First-principles data

Within LDA, monoclinic MnTaSe5 (P2_1/m) (remark: not the ground state) is found to have a total magnetic moment per atom of 0.52 μB per atom. Within HSE06, trigonal ScCuRbF6 (P312) is found to have a total magnetic moment per atom of 0.11 μB per atom. Cr2Ti3Hf2N7 (R3m) was studied in r²SCAN+rVV10, where its total magnetic moment per atom equals 0.31 μB per atom. Within EV93, hexagonal Mn3Ge (P6_3/mmc) ([1-100] axis strained uniaxially by +0.8%) is found to have a total magnetic moment per atom of 1.22 μB per atom. In the lab, unstrained Mn3Ge (D0_22, I4/mmm) shows a saturation moment per atom of 0.23 μB (298 K, composition Mn3.4Ge).